First-principles data

| compound | symmetry | case | functional | remark | result |
|---|---|---|---|---|---|
| SiSn | P3m1, No. 156 | +2% biaxial strain in the (11-20) plane, other dimensions held | MACE-MPA-0 (machine-learned potential) | - | strain energy per atom 9.036 meV/atom; half-trace of the in-plane stress tensor (compression negative) 2.517 GPa |
| WMo3S8 | Imm2 | -1.5% biaxial strain in the (010) plane | optB88-vdW | - | strain energy per atom 7.053 meV/atom; half-trace of the in-plane stress tensor (compression negative) -4.142 GPa |
| FePtNi$_{6}$ | Pmm2, No. 25 | +1.5% biaxial strain in the (001) plane | EAM (force field) | - | strain energy per atom 4.154 meV/atom; half-trace of the in-plane stress tensor (compression negative) 3.884 GPa |
| wolframite-type magnesium tungstate | - | -2% biaxial strain in the (010) plane | GGA-PBEsol | - | strain energy per atom 7.933 meV/atom; half-trace of the in-plane stress tensor (compression negative) -5.613 GPa |
| Zr$_{2}$Al | I4/mcm, No. 140 | +1% biaxial strain in the (001) plane, other dimensions held | SevenNet-l3i5 (machine-learned potential) | - | strain energy per atom 2.780 meV/atom; half-trace of the in-plane stress tensor (compression negative) 2.055 GPa |
| SnSSe | - | 2D sheet, +3% biaxial strain in its plane | PET-OMat-S (machine-learned potential) | - | strain energy per atom 16.47 meV/atom; average in-plane stress (tensile positive) 1.980 N/m |
| ilmenite-type MnNiO$_{3}$ | R$\bar{3}$, No. 148 | +0.8% biaxial strain in the (0001) plane | PET-OMat-S (machine-learned potential) | - | strain energy per atom 1.255 meV/atom; half-trace of the in-plane stress tensor (compression negative) 2.512 GPa |
| Be4Se3S | P-43m | -3% biaxial strain in the (111) plane, other dimensions held | PET-OMat-S (machine-learned potential) | - | strain energy per atom 20.30 meV/atom; half-trace of the in-plane stress tensor (compression negative) -6.966 GPa |
| SnGe | P6$_{3}$mc, No. 186 | +1.6% uniaxial strain along [11-20], other dimensions held | GFN1-xTB (tight binding) | - | strain energy per atom 2.169 meV/atom; uniaxial stress (tension positive) 1.546 GPa |
| Sr$_{3}$Ti$_{2}$SnO$_{9}$ | P4/mmm, No. 123 | -2.4% uniaxial strain along [001], other dimensions held | rigid-ion Morse (force field) | - | strain energy per atom 6.669 meV/atom; uniaxial stress (tension positive) -7.410 GPa |
| Ba2TiSnO6 | P4/mmm | +1.5% biaxial strain in the (001) plane, other dimensions held | LDA | - | strain energy per atom 7.695 meV/atom; half-trace of the in-plane stress tensor (compression negative) 6.101 GPa |
| Cd2AsCl | P3m1 | -2.4% biaxial strain in the (0001) plane | CHGNet 0.3.0 (machine-learned potential) | - | strain energy per atom 4.102 meV/atom; half-trace of the in-plane stress tensor (compression negative) -0.777 GPa |
| InGa2PBi2 | I-4m2 | -1.5% biaxial strain in the (001) plane | PET-OMAD-S (machine-learned potential) | - | strain energy per atom 2.179 meV/atom; half-trace of the in-plane stress tensor (compression negative) -0.805 GPa |
| HfSSe | P2/m, No. 10 | +3% biaxial strain in the (100) plane, other dimensions held | PBE+D3(BJ) | doubtful | strain energy per atom 18.72 meV/atom |
| Ga$_{5}$P$_{2}$As$_{2}$Sb | R3m, No. 160 | -0.8% biaxial strain in the (10-10) plane | GFN1-xTB (tight binding) | - | strain energy per atom 1.016 meV/atom; half-trace of the in-plane stress tensor (compression negative) -0.887 GPa |
| Cd6HgTe7 | R3m | +3% uniaxial strain along [0001], other dimensions held | RPBE | - | strain energy per atom 5.198 meV/atom; uniaxial stress (tension positive) 1.461 GPa |
| Zr$_{2}$Nb$_{3}$C$_{2}$N$_{3}$ | R3m, No. 160 | +2% biaxial strain in the (11-20) plane | PET-OMat-S (machine-learned potential) | - | strain energy per atom 13.13 meV/atom; half-trace of the in-plane stress tensor (compression negative) 8.825 GPa |
| NiCu4Al2 | R3m | +1.5% biaxial strain in the (0001) plane | EAM (force field) | doubtful: it relaxed to a cell whose proportions differ from the given one's by over 8% | strain energy per atom 2.369 meV/atom; half-trace of the in-plane stress tensor (compression negative) 1.879 GPa |
| TaNbC | P3m1 | +3% biaxial strain in the (11-20) plane | PW91 | doubtful: it includes the strain energy of another functional's geometry | strain energy per atom 14.72 meV/atom |
| ScGaN$_{2}$ | P3m1, No. 156 | +2% biaxial strain in the (11-20) plane | BLYP | - | strain energy per atom 8.036 meV/atom; half-trace of the in-plane stress tensor (compression negative) 4.674 GPa |
| W$_{4}$S$_{7}$Se | P3m1, No. 156 | +0.8% uniaxial strain along [1-100] | PET-OMat-S+D3(BJ) (machine-learned potential) | - | strain energy per atom 0.759 meV/atom; uniaxial stress (tension positive) 1.694 GPa |
| Cd$_{3}$ZnSe$_{4}$ | P3m1, No. 156 | -0.75% biaxial strain in the (0001) plane | Stillinger-Weber (force field) | - | strain energy per atom 1.152 meV/atom; half-trace of the in-plane stress tensor (compression negative) -0.941 GPa |
| BaCaAl$_{7}$Ga | P2, No. 3 | +1% biaxial strain in the (010) plane | GGA-PBE | - | strain energy per atom 1.280 meV/atom; half-trace of the in-plane stress tensor (compression negative) 0.900 GPa |
| HZO (HfZrO$_{4}$) | P$\bar{4}$m2, No. 115 | -3% uniaxial strain along [001] | GGA-PBEsol | - | strain energy per atom 11.05 meV/atom; uniaxial stress (tension positive) -10.84 GPa |
| Ti$_{3}$VO$_{6}$ | R3, No. 146 | +2.25% uniaxial strain along [11-20], other dimensions held | MACE-MPA-0 (machine-learned potential) | - | strain energy per atom 4.497 meV/atom; uniaxial stress (tension positive) 5.944 GPa |
| WMoS$_{4}$ | P$\bar{3}$m1, No. 164 | -2% biaxial strain in the (0001) plane | GFN1-xTB (tight binding) | doubtful: it relaxed to a cell whose proportions differ from the given one's by over 8% | strain energy per atom 9.579 meV/atom; half-trace of the in-plane stress tensor (compression negative) -4.598 GPa |
| Na$_{2}$HCl | R$\bar{3}$m, No. 166 | +0.5% biaxial strain in the (10-10) plane | GGA-PBEsol | - | strain energy per atom -0.045 meV/atom; half-trace of the in-plane stress tensor (compression negative) 0.221 GPa |
| beta-quartz silica | - | +2% biaxial strain in the (10-10) plane, other dimensions held | GGA-PBE | - | strain energy per atom 10.10 meV/atom; half-trace of the in-plane stress tensor (compression negative) 5.855 GPa |
| skutterudite cobalt triarsenide | - | +4.5% shear strain between [001] and [110] | GGA-PBE | - | strain energy per atom 8.489 meV/atom; shear stress σ$_{s}$ 3.407 GPa |
| CoAg$_{2}$Cu | Ama2, No. 40 | -1% uniaxial strain along [010] | EAM (force field) | - | strain energy per atom 0.488 meV/atom; uniaxial stress (tension positive) -1.073 GPa |
| rocksalt lanthanum arsenide | - | -1.5% biaxial strain in the (110) plane, other dimensions held | GGA-PBE | - | strain energy per atom 7.131 meV/atom; half-trace of the in-plane stress tensor (compression negative) -2.506 GPa |
| Ga$_{2}$TeSe | R3m, No. 160 | -3.6% biaxial strain in the (0001) plane | r²SCAN+D3(BJ) | - | strain energy per atom 26.04 meV/atom; half-trace of the in-plane stress tensor (compression negative) -4.443 GPa |